a-InGaZnO4 (low density, 4.75 g/cc), H atom (neighbours Zn at 1.75 Å (which has 3 O), In at 1.98 Å (4 O), In at 2.02 Å (4 O); nearest O at 2.55 and 2.61 Å) at an O vacancy holding one H (charge 0; as H on metal; the missing O was bonded to 3 In; nearest metals In at 1.8 Å, In at 2.0 Å, In at 2.2 Å, Zn at 3.1 Å and Zn at 3.3 Å) | HSE06 on r2SCAN geometries (remark: not checked against measurements; a learned potential made the glass; it may ionize in a larger cell; this form is never the stable one in HSE06) | Fermi contact term of the ¹H hyperfine interaction 148 MHz | ¹H A-tensor principal value (smallest by absolute value) 142 MHz | A_mid(¹H) (hyperfine principal value of intermediate magnitude) 143 MHz | largest-magnitude principal value of the ¹H hyperfine tensor 159 MHz